[r²SCAN] LaYGe2 [Amm2, orthorhombic]: plasma frequency = 3.19 eV, rms Fermi velocity = 4.24 ×10⁵ m/s, resistivity times mean free path = 21.5 ×10⁻¹⁶ Ω m², lowest plasma frequency = 1.89 eV, highest plasma frequency = 4.53 eV, resistivity times mean free path along best axis = 10.6 ×10⁻¹⁶ Ω m²
[r²SCAN] Rh4PdB2 [Ima2]: plasma frequency = 3.18 eV, rms Fermi velocity = 2.24 ×10⁵ m/s, resistivity times mean free path = 12.5 ×10⁻¹⁶ Ω m², lowest plasma frequency = 2.67 eV, highest plasma frequency = 3.88 eV, resistivity times mean free path along best axis = 9.42 ×10⁻¹⁶ Ω m²
[r²SCAN] MoRhPt [Imm2, orthorhombic]: plasma frequency = 6.64 eV, rms Fermi velocity = 6.55 ×10⁵ m/s, resistivity times mean free path = 7.65 ×10⁻¹⁶ Ω m², lowest plasma frequency = 4.55 eV, highest plasma frequency = 8.64 eV, resistivity times mean free path along best axis = 4.44 ×10⁻¹⁶ Ω m²
[r²SCAN] CaPd2P2 [P4/nmm, tetragonal]: plasma frequency = 4.15 eV, rms Fermi velocity = 5.46 ×10⁵ m/s, resistivity times mean free path = 17.0 ×10⁻¹⁶ Ω m², lowest plasma frequency = 3.14 eV, highest plasma frequency = 4.57 eV, resistivity times mean free path along best axis = 14.0 ×10⁻¹⁶ Ω m²
[r²SCAN] V2Rh6Ir [C2/m, monoclinic]: plasma frequency = 3.87 eV, rms Fermi velocity = 2.81 ×10⁵ m/s, resistivity times mean free path = 10.3 ×10⁻¹⁶ Ω m², lowest plasma frequency = 3.59 eV, highest plasma frequency = 4.11 eV, resistivity times mean free path along best axis = 9.33 ×10⁻¹⁶ Ω m²
[r²SCAN] Ca8IrPd2 [C2/m, monoclinic]: plasma frequency = 2.62 eV, rms Fermi velocity = 3.72 ×10⁵ m/s, resistivity times mean free path = 28.6 ×10⁻¹⁶ Ω m², lowest plasma frequency = 2.41 eV, highest plasma frequency = 2.78 eV, resistivity times mean free path along best axis = 25.8 ×10⁻¹⁶ Ω m²
[r²SCAN] Hf3MnCo8 [R3m]: plasma frequency = 2.86 eV, rms Fermi velocity = 2.17 ×10⁵ m/s, resistivity times mean free path = 15.7 ×10⁻¹⁶ Ω m², lowest plasma frequency = 2.71 eV, highest plasma frequency = 2.94 eV, resistivity times mean free path along best axis = 15.1 ×10⁻¹⁶ Ω m²
[r²SCAN] ZrTaGa [Fmmm, orthorhombic]: plasma frequency = 3.21 eV, rms Fermi velocity = 4.12 ×10⁵ m/s, resistivity times mean free path = 21.1 ×10⁻¹⁶ Ω m², lowest plasma frequency = 2.83 eV, highest plasma frequency = 3.73 eV, resistivity times mean free path along best axis = 15.9 ×10⁻¹⁶ Ω m²
[r²SCAN] MgRh4Sn2 [R-3m, rhombohedral]: plasma frequency = 5.19 eV, rms Fermi velocity = 6.83 ×10⁵ m/s, resistivity times mean free path = 12.9 ×10⁻¹⁶ Ω m², lowest plasma frequency = 4.90 eV, highest plasma frequency = 5.33 eV, resistivity times mean free path along best axis = 12.4 ×10⁻¹⁶ Ω m²
[r2SCAN+rVV10] Y8Si3Te4S [R-3m]: plasma frequency = 3.24 eV, rms Fermi velocity = 6.16 ×10⁵ m/s, resistivity times mean free path = 29.6 ×10⁻¹⁶ Ω m², lowest plasma frequency = 2.79 eV, highest plasma frequency = 3.44 eV, resistivity times mean free path along best axis = 26.9 ×10⁻¹⁶ Ω m²
[r²SCAN] ZrCuAs2 [P4/nmm]: plasma frequency = 4.38 eV, rms Fermi velocity = 5.43 ×10⁵ m/s, resistivity times mean free path = 15.9 ×10⁻¹⁶ Ω m², lowest plasma frequency = 2.47 eV, highest plasma frequency = 5.08 eV, resistivity times mean free path along best axis = 12.2 ×10⁻¹⁶ Ω m²
[r²SCAN] Ti2ZnSn [I4/mmm, tetragonal]: plasma frequency = 4.13 eV, rms Fermi velocity = 4.04 ×10⁵ m/s, resistivity times mean free path = 12.1 ×10⁻¹⁶ Ω m², lowest plasma frequency = 3.81 eV, highest plasma frequency = 4.29 eV, resistivity times mean free path along best axis = 11.3 ×10⁻¹⁶ Ω m²